Simulation summary

| formula | method | remark | high-frequency dielectric constant | static permittivity εs |
|---|---|---|---|---|
| amorphous As28Ge28Te23Se21 | r2SCAN+rVV10 | a learned potential made the glass | 13.4 | 19.4 |
| amorphous Ge40Te36Se24 | r2SCAN+rVV10 | a learned potential made the glass | 14.9 | 28.3 |
| amorphous 65.8SnO2-26.8Al2O3-7.4In2O3 (mol%) | r2SCAN+rVV10 | a learned potential made the glass | 3.79 | 13.0 |
| a-Si0.76Al0.24O0.629N0.834 | r2SCAN+rVV10 | a learned potential made the glass | 3.36 | 7.35 |
| amorphous 61TiO2-39HfO2 (mol%) | r2SCAN+rVV10 | a learned potential made the glass | 5.10 | 26.1 |
| amorphous 43.1ZnO-31.8SnO2-22.6ZrO2-2.6In2O3 (mol%) | r2SCAN+rVV10 | a learned potential made the glass | 4.36 | 17.3 |
| amorphous Si75B25 oxynitride with 65% N | r2SCAN+rVV10 | a learned potential made the glass | 3.24 | 6.05 |
| amorphous 78.8SiO2-14.5Y2O3-6.7Al2O3 (mol%) | r2SCAN+rVV10 | a learned potential made the glass | 2.64 | 7.27 |